Computed values

According to r2SCAN meta-GGA, a vacancy–Ga defect pair (V$_\text{O}$–Ga$_\text{Al}$) in α-aluminum oxide (overall spin moment 1 μB when the defect charge is +1, 0 μB when it is 0) (remark: one charge is never the lowest (negative U)) has a generalised configuration coordinate offset ΔQ between the +1 and 0 charge states of 4.06 amu^½ Å and a largest single-atom relaxation between charge states +1 and 0 of 0.46 Å.
At the HISS level, a H–vacancy defect pair (H$_\text{i}$–V$_\text{Si}$) in quartz (silica) [P3$_2$21] (total magnetic moment 1 μB for q = -2 and 0 μB for q = -3, metastable configuration at q = -3) (remark: one charge is never the lowest (negative U); an unsure charge correction) shows a generalised configuration coordinate offset ΔQ between the -2 and -3 charge states of 13.32 amu^½ Å and a largest single-atom relaxation between charge states -2 and -3 of 1.21 Å.
According to DD-r2SCAN, Ag on Ge's site in rutile GeO2 [P42/mnm] (net spin 0 μB at charge +1 and 1 μB at charge 0, in a metastable form at charge +1) has a generalised configuration coordinate offset ΔQ between the +1 and 0 charge states of 1.12 amu^½ Å and a largest single-atom relaxation between charge states +1 and 0 of 0.11 Å.
According to DD-r2SCAN, a H–W defect pair (H$_\text{i}$–W$_\text{Hf}$) in ordered Hf$_{0.5}$Zr$_{0.5}$O$_2$ [Pc] (overall spin moment 0 μB when the defect charge is +3, 1 μB when it is +2) (remark: the pair isn't bound at some charges) has a generalised configuration coordinate offset ΔQ between the +3 and +2 charge states of 2.04 amu^½ Å and a largest single-atom relaxation between charge states +3 and +2 of 0.14 Å.
According to HISS, a vacancy–C defect pair (V$_\text{N}$–C$_\text{N}$) in beta-silicon nitride [P6$_3$/m] (N sites: CN = 3 to Si, d$_{avg}$ = 1.73 Å, and CN = 3 to Si, d$_{avg}$ = 1.74 Å, M = 1 μB (q = -1), 0 μB (q = -2), metastable at q = -2) (remark: the pair isn't bound at some charges) has a generalised configuration coordinate offset ΔQ between the -1 and -2 charge states of 2.55 amu^½ Å and a largest single-atom relaxation between charge states -1 and -2 of 0.36 Å.
At the HSE06 hybrid DFT level, V_O near the a-ZrO$_2$/a-SiO$_2$ interface (d = 1.3 Å from interface 2 into a-ZrO$_2$, local coordination 3 × Zr) (remark: one site in one model; the glass itself may hold the carrier; the defect moves or rebonds away from this site; a nearby site is lower; a lower state of another sort isn't counted; a lower structure may be missing; this method missed its lab check; includes rebonding) shows a mass-weighted structural difference between the equilibrium geometries in charge states +2 and 0 of 18.2 amu^½ Å.
At the HISS level, Be on Ga's site next to Zn on Ga's site in wurtzite GaN [P63mc] (net spin 1 μB at charge -1 and 0 μB at charge -2) (remark: the pair isn't bound at some charges) shows a generalised configuration coordinate offset ΔQ between the -1 and -2 charge states of 2.55 amu^½ Å and a largest single-atom relaxation between charge states -1 and -2 of 0.26 Å.
At the HSE06 hybrid DFT level, a substitutional Cu impurity at the B site in zinc-blende BAs (N↑ − N↓ equivalent to 2 μB at q = 0 and 1 μB at q = -1) (remark: the spin is unsure) shows a generalised configuration coordinate offset ΔQ between the 0 and -1 charge states of 1.34 amu^½ Å and a largest single-atom relaxation between charge states 0 and -1 of 0.07 Å.